Calculated properties

Formula; System; Method; Remark; Log10 of the uptake rate on Mo(110) over that on SiOCH (250 °C); Log10 of the uptake rate on Mo(110) over that on SiOCH (400 °C); Log10 of the uptake rate on Mo(110) over that on SiOCH (550 °C)
bare Mo(110) vs. methylated a-SiO2 as a SiOCH model (2.8 nm⁻² Si-CH3, 1.4 nm⁻² OH); "initial uptake of MoCl5 after the inhibitor (dimethylamino)trimethylsilane (100 Pa; a layer with a one-molecule gap in each cell wherever it stays, which leaves SiOCH with none), at 10 Pa precursor"; transition-state theory on r2SCAN+rVV10 (no better than guessing on published processes); "this method missed its lab check on sticking probabilities; first steps on ideal surfaces, not a film's selectivity; one patch of a glass that a learned potential made; the slab may have a lower form; this approach missed its lab check on selectivity; uptake on Mo(110) may be too high"; 3.3; 3.7; 3.9